DFT results

RPBE//rev-vdW-DF2 run on surface reaction cyclo[C(CH3)CH2CH2CH2CH2CH](ads) → cyclo[C(CH3)CH2CH2CH2CHCH](ads) + H(ads) on Mo(110) finished: energy of the transition state relative to the gas-phase reactant = 0.40 eV
r2SCAN+rVV10//rev-vdW-DF2 run on *RuO3 → *RuO2 + *O on Ru(0001) predosed with oxygen to 9.8 atoms nm⁻², 1.02 nm² surface supercell (remark: the same calculation in rev-vdW-DF2 missed its lab check on clean surfaces' barriers; any barrier to entering the layer is left out) finished: energy of the transition state relative to the gas-phase reactant = -3.47 eV
optB88-vdW//rev-vdW-DF2 run on O2 dissociation (O2* → 2 O*) on Rh(111) with 1.9 preadsorbed acac ligands per nm², 1.57 nm² cell, acac: acetylacetonate (remark: the same calculation in rev-vdW-DF2 missed its lab check on clean surfaces' barriers; any barrier to entering the layer is left out) finished: energy of the transition state relative to the gas-phase reactant = -1.80 eV
RPBE//rev-vdW-DF2 run on the reaction SiH3N(CH3)2* → SiH2N(CH3)2* + H* on Ni/Si-terminated NiSi(111) precovered with 2.6 Si per nm², 1.16 nm² cell (remark: the saddle is mainly another motion than the bond's breaking) finished: energy of the transition state relative to the gas-phase reactant = 0.63 eV
RPBE//rev-vdW-DF2 run on HCN* → CH* + N* on Si-terminated tetragonal MoSi2(112) with 16.9 preadsorbed Si atoms/nm², 1.24 nm² surface supercell (remark: the layer has a lower arrangement that the search missed; the barrier may be too high, as the path starts above the reactants' lowest state; the surface itself rearranges; counts from the reactant's rearranged layer; the top may be too high, as its layer is in a higher form than the reactant's) finished: energy of the transition state relative to the gas-phase reactant = 0.05 eV, energy of the transition state less that on the clean surface, both relative to the gas = -0.12 eV
optB88-vdW//rev-vdW-DF2 run on reaction Cu(hfac)2* → Cu(hfac)* + hfac* on Al-terminated θ-CuAl2(001) precovered with 1.1 hfac per nm², 1.83 nm² cell, hfac: hexafluoroacetylacetonate (remark: the same calculation in rev-vdW-DF2 missed its lab check on clean surfaces' barriers; the layer rearranges into a higher form than its reference, and a lower one may exist; only an estimate, as no saddle converged) finished: energy of the transition state relative to the gas-phase reactant = -6.30 eV, energy of the transition state less that on the clean surface, both relative to the gas = 0.00 eV
RPBE//rev-vdW-DF2 run on reaction Ti(CH3)2Cp2* → Ti(cyclo[CCHCHCHCH])(CH3)2(Cp)* + H* on Si-terminated C54-TiSi2(111) finished: energy of the transition state relative to the gas-phase reactant = 1.95 eV
r2SCAN+rVV10//rev-vdW-DF2 run on surface reaction SiH3I_ads → SiH2I_ads + H_ads on Ti5Si3(0001), Si/Ti termination (remark: the same calculation in rev-vdW-DF2 missed its lab check; run without spin, with rev-vdW-DF2's change with spin added; the program warned about an electronic state; the barrier may be too low, as DFT didn't follow the whole path; it probably has a faster way to split) finished: energy of the transition state relative to the gas-phase reactant = -2.60 eV
r2SCAN+rVV10//rev-vdW-DF2 run on SiH3OC(CH3)(CHC(CH3)(O))* → SiH3* + acac* on Ir(111), acac: acetylacetonate (remark: the same calculation in rev-vdW-DF2 missed its lab check; the path may rise further; the barrier may be far too high, as the path may not begin at the reactant's lowest pose; it probably has a faster way to split; only an estimate, as no saddle converged; further bonds break past the saddle) finished: energy of the transition state relative to the gas-phase reactant = -1.17 eV
RPBE//rev-vdW-DF2 run on SiBr3N(CH3)2_ads → SiBr2N(CH3)2_ads + Br_ads on silicon-terminated TaSi2(10-12) finished: energy of the transition state relative to the gas-phase reactant = 1.14 eV